First-principles data

Vacancy-assisted K migration in Ti₂AlN in P6₃/mmc (substitutional on the Al site, paired with V_Al) was studied in optB86b-vdW on r2SCAN geometries (remark: the same calculation in r2SCAN missed its lab check; diffusion in real samples may be far faster), where its equilibrium-vacancy diffusion activation energy with μ_Al set to bulk Al equals 3.48 eV.
Nb migration by the vacancy mechanism in Mo3Si in Pm-3n (on Mo's site, paired with a vacancy of Mo, rich limits set by the pure elements or spontaneous vacancies, ignoring other compounds) was studied in PBEsol on r2SCAN geometries (remark: the same calculation in r2SCAN missed its lab check; diffusion in real samples may be far faster), where its diffusion activation energy at the equilibrium vacancy concentration under Mo-rich conditions equals 5.55 eV and its diffusion activation energy at the equilibrium vacancy concentration under Si-rich conditions equals 5.06 eV.